Calculations on one impact of a neutral 25 eV Ne atom on clean (100) surface of silicon with buckled dimers in a p(2×2) arrangement (at normal incidence, aiming point 0.1 Å from the highest Si atom, line of incidence 0.10 Å from surface Si and 1.82 Å from Si at a depth of 1.4 Å, substrate at 0 K) with r2SCAN (remark: not checked against measurements; the slab is thin for this impact; not converged with the k-mesh; one trajectory, not a mean) yield a ΔE from the pre-impact slab and free projectile to the relaxed slab and everything that left it, at rest of 5.75 eV.